Simulation summary

CsNiO₂ (C2/m, No. 12)
functional: r²SCAN+U
theoretical smallest valence-to-conduction band separation at the same k-point: 1.95 eV

BiSc4Te3 (P-6m2), no spin
functional: r²SCAN
E_form: -1.2 eV atom⁻¹

MnCo (Pm3̄m, No. 221)
functional: PBE
maximum atomic magnetic moment μ_max: 2.77 μB
saturation magnetization: 2.02 T
absolute spin polarisation at the Fermi level: 83 %
energy of the lowest non-ferromagnetic order relative to the ferromagnetic state: 60 meV per magnetic atom

Ba₃InCl₃F₆ (P6₃/m, No. 176)
functional: r²SCAN
theoretical density: 4.69 g/cc
E_compound − E_competing phases: -14 meV per atom
crystal binding energy relative to isolated atoms: 4.77 eV atom⁻¹

PbFCl-type barium fluoroiodide
functional: HSE06
theoretical Eg: 5.0 eV

Zr₂AlSi (P2₁/m, No. 11), ISPIN = 1
functional: r²SCAN
mean atomic volume: 19 Å³/atom

NaPd₄P₂ (R3̄m, No. 166)
functional: r²SCAN+rVV10
E_form: -0.4 eV atom⁻¹

wurtzite MnTe (P63mc)
functional: r²SCAN+rVV10
theoretical density: 4.90 g/cc
crystal binding energy relative to isolated atoms: 3.52 eV atom⁻¹
lab value: MnTe (P63/mmc): cohesive energy 585 kJ/mol, or 3.03 eV per atom (heats of formation); MnTe (hexagonal, P63/mmc): density 6 g/cm³ (298 K)

Mg12Ni2Sn3 (I4/mmm)
functional: r²SCAN
theoretical Eg: 0.0 eV

YRe₄B₄ (P4₂/nmc, No. 137)
functional: r²SCAN
theoretical Eg: 0.0 eV

NpPd2Al3 (P6/mmm)
functional: PBE
E_form: -0.6 eV atom⁻¹

Rb3TaMn2As4 (Cm)
functional: r²SCAN+rVV10
maximum atomic magnetic moment μ_max: 4.16 μB
saturation magnetization: 0.00 T
energy of the lowest non-ferromagnetic order relative to the ferromagnetic state: -68.2 meV per magnetic atom

Tl₂CuMoF₆ (Fm3̄m, No. 225)
functional: HSE06
E_form: -2.0 eV atom⁻¹

As (P-3m1)
functional: r²SCAN+rVV10
E_form: 0.2 eV atom⁻¹
lab value: As (yellow): formation enthalpy 15 kJ/mol (298 K)

SrPt3B2 (P6/mmm)
functional: r²SCAN
E_form: -0.5 eV atom⁻¹

AgCd2GaS4 (Pmn21)
functional: HSE06
theoretical smallest valence-to-conduction band separation at the same k-point: 2.22 eV
theoretical density: 4.65 g/cc
E_compound − E_competing phases: -2 meV per atom
lab value: optical gap 2.15 eV (orthorhombic, 300 K), density 4.726 g/cm³ (orthorhombic, X-ray density)

LiFe2F6 (C2/m), element: Li
functional: r²SCAN+U
average Li binding energy: 4.06 eV atom⁻¹
mean deinsertion voltage from the starting composition to the Li-free host: 4.06 V
(V_filled − V_empty)/V_empty for Li insertion: 5.7 %
energy above competing phases after complete Li removal: 96 meV per atom
average voltage for full Li extraction: 4.06 V

scheelite-type potassium perruthenate
functional: r²SCAN+rVV10
theoretical density: 3.49 g/cc
E_compound − E_competing phases: -9 meV per atom
crystal binding energy relative to isolated atoms: 4.41 eV atom⁻¹
lab value: density 3.32 g/cm³

Rb2CoF4 (I4/mmm)
functional: r²SCAN+U
maximum atomic magnetic moment μ_max: 2.63 μB
saturation magnetization: 0.00 T
energy of the lowest non-ferromagnetic order relative to the ferromagnetic state: -31 meV per magnetic atom

RbAg₂F₇ (Pnma, No. 62)
functional: r²SCAN
net spin moment: 0.0 μB/atom

KZnN (P6₃/mmc, No. 194)
functional: r²SCAN
mean atomic volume: 16 Å³/atom

RbFeF4 (R3m)
functional: r²SCAN
net spin moment: 0.3 μB/atom

sodium dithionate (Fdd2, No. 43)
functional: r²SCAN
mean atomic volume: 17 Å³/atom

Na₅La₆O₆Br₁₃ (Cmm2, No. 35)
functional: r²SCAN
net spin moment: 0.0 μB/atom